Computed values

optB88-vdW run on Al5Ir4Nb (space group No. 123), (110) face, 6.3 Å film finished: density of states within about 0.2 eV of the Fermi level = 0.635 states/eV per atom
HSEsol run on Al4NiPtRu2 (space group No. 99), substitutional Pd on the Ru site (14-fold site), 1 in 8 (remark: doubtful) finished: density of states within about 0.4 eV of the Fermi level = 0.244 states/eV per atom
DFT (PBEsol) run on Ga2Nb2Ti (space group No. 127), (100) face, 13.6 Å film finished: surface energy = 2.70 J/m²
r2SCAN+SOC run on Cu4TiHf2Si4 (space group No. 12), neutral Ti on the Cu site, 33-atom cell finished: density of states within about 0.4 eV of the Fermi level = 0.419 states/eV per atom